Simulation summary

Calculations on a (11-1)-oriented lanthanum diarsenide surface [P2<sub>1</sub>/c] with r²SCAN yield a surface energy of 0.74 J/m2.
Calculations on the (302) surface of ZrMoAl [Amm2] with r²SCAN yield a surface energy of 2.20 J/m2.
Calculations on a (11-23)-oriented Ba<sub>2</sub>Zr<sub>7</sub>O<sub>16</sub> surface [R-3] with r2SCAN+rVV10 yield a surface energy of 1.04 J/m2.
Calculations on a (100)-oriented surface of galaxite (manganese aluminate) with r2SCAN+U (remark: may be polar) yield a surface energy of 1.95 J/m2.
Calculations on a (01-11)-oriented HfTaFe<sub>4</sub> surface [P-3m1] with r2SCAN+rVV10 yield a surface energy of 3.11 J/m2.
Calculations on the (001) surface of Nb4NiGe [I422] (no spin) with r²SCAN yield a surface energy of 2.60 J/m2.
With r2SCAN+rVV10, we obtain for a (111)-oriented Cu<sub>2</sub>In<sub>2</sub>SiS<sub>6</sub> surface [Cc] (remark: may be polar) a surface energy of 0.56 J/m2.
Calculations on the (001) surface of Ag2ZnGeTeS3 [Cm] with r²SCAN yield a surface energy of 0.40 J/m2.
With r²SCAN, we obtain for a (10-11)-oriented KNi<sub>2</sub>Ga<sub>9</sub> surface [P6/mmm] (NM calculation) a surface energy of 0.74 J/m2.
Calculations on a (100)-oriented grossular garnet Ca<sub>3</sub>Al<sub>2</sub>Si<sub>3</sub>O<sub>12</sub> surface with r²SCAN (remark: may be polar) yield a surface energy of 1.83 J/m2.
With r²SCAN, we obtain for a (001)-oriented Sc<sub>4</sub>TiN<sub>4</sub> surface [I4/m] a surface energy of 1.37 J/m2.
Calculations on a (201)-oriented Ba<sub>3</sub>In<sub>2</sub>P<sub>4</sub> surface [C2/c] with r2SCAN+rVV10 yield a surface energy of 0.68 J/m2.
Calculations on the (310) surface of La5Au2 [C2/c] with r²SCAN (remark: perhaps lowered by a distortion) yield a surface energy of 0.89 J/m2.
Calculations on the (121) surface of Ca3SiO [Pnma] with r²SCAN yield a surface energy of 0.86 J/m2.
With r²SCAN, we obtain for a (001)-oriented Hg<sub>2</sub>Ge<sub>2</sub>AsP<sub>3</sub> surface [C2] a surface energy of 0.57 J/m2.
With r²SCAN, we obtain for a (131)-oriented Zr<sub>6</sub>C<sub>2</sub>N surface [C2/m] a surface energy of 1.71 J/m2.